Calculated properties

Cu2ZnGeTe4 [I-42m] by r2SCAN+rVV10 → linear strain along a (%) per 1% increase in volume 0.34, percentage change in lattice constant c for a volume change of 1% 0.32
Mg14MnVO16 [P4/mmm] by r2SCAN+U → linear strain along a (%) per 1% increase in volume 0.33, percentage change in lattice constant c for a volume change of 1% 0.33